Computed values

[r2SCAN] Au2CuSc (space group Pmmn, No. 59): electron occupation of the 3d subshell per scandium atom = 2.0, band center ε_3d − EF of occupied Sc states = -2.71 eV, electron occupation of the 3d subshell per copper atom = 9.8, band center ε_3d − EF of occupied Cu states = -2.73 eV, electron occupation of the 5d subshell per gold atom = 9.6, band center ε_5d − EF of occupied Au states = -5.06 eV
[r2SCAN] Bi2Sc6V (space group P-62m, No. 189): electron occupation of the 6p subshell per bismuth atom = 4.1, band center ε_6p − EF of occupied Bi states = -3.08 eV
[r2SCAN] NdRe2 (space group P63/mmc): electron occupation of the 5d subshell per neodymium atom = 2.4, band center ε_5d − EF of occupied Nd states = -2.41 eV, electron occupation of the 5d subshell per rhenium atom = 5.9, band center ε_5d − EF of occupied Re states = -2.59 eV
[r2SCAN] La3Rh2Si4 (space group C2/m, No. 12): electron occupation of the 3p subshell per silicon atom = 2.8, band center ε_3p − EF of occupied Si states = -2.88 eV
[r2SCAN] DyGe2Pt2 (space group P4/nmm, No. 129): electron occupation of the 4p subshell per germanium atom = 2.9, band center ε_4p − EF of occupied Ge states = -4.25 eV
[r2SCAN] Mg8PtSi2 (space group C2/m, No. 12): electron occupation of the 5d subshell per platinum atom = 9.5, band center ε_5d − EF of occupied Pt states = -3.65 eV, electron occupation of the 3p subshell per silicon atom = 4.4, band center ε_3p − EF of occupied Si states = -2.97 eV
[r2SCAN] InRhSn2 (space group Cmcm, No. 63): electron occupation of the 4d subshell per rhodium atom = 8.5, band center ε_4d − EF of occupied Rh states = -2.90 eV, electron occupation of the 5s subshell per indium atom = 1.3, band center ε_5s − EF of occupied In states = -5.22 eV, electron occupation of the 5p subshell per indium atom = 1.7, band center ε_5p − EF of occupied In states = -4.38 eV
[r2SCAN] Cu2Pd6Sn (space group C2/m, No. 12): electron occupation of the 4d subshell per palladium atom = 9.4, band center ε_4d − EF of occupied Pd states = -2.76 eV, electron occupation of the 3d subshell per copper atom = 9.8, band center ε_3d − EF of occupied Cu states = -2.28 eV, electron occupation of the 5s subshell per tin atom = 1.3, band center ε_5s − EF of occupied Sn states = -8.34 eV